NaTl2BiI6 (R3), Te substituting for I (site 1 of 2), 1 in 18 by r²SCAN+rVV10 → total magnetic moment per cell 1 μ_B, maximum site-projected spin moment 0.442 μ_B
ordered InP0.5Sb0.5(100) surface (C2), 17.5 Å thick by r²SCAN+D3(BJ)-ATM+SOC → electron affinity χ 4.1 eV
tetragonal BaWO4, Ga(W) center, 1 out of 4 by r2SCAN meta-GGA → total magnetic moment per cell 3 μ_B, maximum site-projected spin moment 0.627 μ_B
Sc3SiTe2 (C2/m) by DFT (PBEsol) → E_f -1.1 eV atom⁻¹
ZrSn2S5Se (Cm) by PET-OMat-S+D3(BJ) (machine-learned potential) → VRH shear modulus G 18.62 GPa, E_Hill 46.88 GPa, Poisson's ratio (Voigt–Reuss–Hill average) 0.259
MnBiS2Cl(010) surface (Pnma), 7.7 Å thick by r2SCAN meta-GGA (remark: not the ground state) → specific surface energy 0.4 J/m2
CsHgBrI2(100) surface (P2_1/m), 7.8 Å thick by DFT-LDA → electron affinity χ 3.5 eV
Zr5TiZn6 (Cmmm), (010) surface, 13.8 Å film by DFT (PBEsol) → DOS near EF (about ±0.2 eV) 0.746 states/eV per atom
Sr2MgBi2(100) surface (Cmc2_1), 7.3 Å thick by HSE06 hybrid DFT → ionization energy 4.0 eV
PbSnS2 (C2/m), neutral Vac(Sn) center (site 3 of 3), 48-atom supercell, referenced to the pure elements by HSE06 hybrid DFT (remark: doubtful: it includes the strain energy of another functional's geometry) → E_form 0.7 eV
Hf2MoPd(110) surface (P4/mmm), 7.0 Å thick by vdW-DF-cx → DOS near EF (about ±0.2 eV) 1.126 states/eV per atom
SrCuBiS3 (Cmcm), neutral Vac(Bi) center, 36-atom supercell, referenced to the pure elements by r²SCAN+rVV10 → E_form 2.9 eV
Sr3MgC8 (Cm) by PET-OMat-S (machine-learned potential) (remark: doubtful: the cell and its end members may not have kept one structure) → ΔE_mix vs. C2/m MgC2 and C2/m SrC2 39.83 meV per atom
ScBiO3 (P2_1/c) by r²SCAN+rVV10 → calculated electronic band gap 3.1 eV
ordered Ag3In0.5Al0.5(11-20) surface (R-3), 7.6 Å thick by DFT (PBEsol) → vacuum work function 4.4 eV
Pb5Se2Te3 (Immm) by WC → calculated minimum direct energy gap 0.521 eV
Cd5ZnS5Te (Cm) by MACE-MPA-0 (machine-learned potential) → VRH shear modulus G 13.70 GPa, E_Hill 37.45 GPa, Poisson's ratio (Voigt–Reuss–Hill average) 0.367
Ni4Cu3Al(100) surface (I4/mmm), 9.0 Å thick by HSE12s → vacuum work function 4.6 eV
ordered Sn0.4Ge0.6 (I4_1), neutral Vac(Sn) center, 30-atom supercell by HSE06 hybrid DFT → DOS near EF (about ±0.4 eV) 0.207 states/eV per atom
HgZn4S2Te3 (R3m) by DFT (PBEsol) (remark: without LO-TO splitting) → highest optical phonon frequency at Γ 318 cm^-1
Pd5Au2Ag (Pbam), neutral Ag-on-Au antisite, 32-atom cell by r²SCAN+SOC → DOS near EF (about ±0.4 eV) 0.980 states/eV per atom
ScAg2InO4 (P-3m1) by MACE-MPA-0 (machine-learned potential) → softest optical mode frequency at q = 0 (negative if unstable) 34.01 cm^-1
Ca2Cu3O5 (Cmmm) by r2SCAN meta-GGA → calculated electronic band gap 0.0 eV
NpFe2Si2 (I4/mmm), Ni substituting for Fe, 1 in 10 by DFT (PBEsol) → unit-cell parameter a 3.890 angstrom, lattice parameter c 9.377 angstrom, average distance from the dopant site to its 4 nearest neighbors 2.261 angstrom, volumetric strain based on volume per atom 0.155 %
NbNi2Al3 (P4/mmm) by TM → DOS near EF (about ±0.4 eV) 0.417 states/eV per atom
Mg2CdHg4Te7 (R3m), neutral Vac(Hg) center (site 4 of 4), 42-atom supercell, referenced to the pure elements by PET-OMAD-S (machine-learned potential) → E_form 1.8 eV
HfTiGe (P4/nmm), neutral Vac(Ge) center, 24-atom supercell by r2SCAN meta-GGA → average outward relaxation of the first-neighbor shell around the defect -0.010 angstrom, maximum displacement of a host atom from its unrelaxed position 0.106 angstrom
ordered In0.375Ga0.625Sb (P-4m2), Zn(In) center (site 2 of 2), 1 out of 6 by r2SCAN meta-GGA → unit-cell parameter a 8.819 angstrom, lattice parameter c 6.286 angstrom, average distance from the dopant site to its 4 nearest neighbors 2.625 angstrom, volumetric strain based on volume per atom -1.729 %
Ta2Rh5Ni (Pbam), neutral Vac(Ni) center, 32-atom supercell by HSE12s → DOS near EF (about ±0.4 eV) 0.464 states/eV per atom
MnFeAu4Zn2 (P4/mmm) by BEEF-vdW → DOS near EF (about ±0.4 eV) 0.515 states/eV per atom, spin polarization P close to the Fermi level -45.31 %, maximum site-projected spin moment 3.773 μ_B, mL (most magnetic element) -0.014 μ_B
In2Al4N5As (P3m1) by r2SCAN meta-GGA → unit-cell parameter a 3.361 angstrom, lattice parameter c 16.97 angstrom
MnAl6 (Cmcm), Cd substituting for Al (site 1 of 3), 1 in 36 by r²SCAN+rVV10 → DOS near EF (about ±0.4 eV) 0.339 states/eV per atom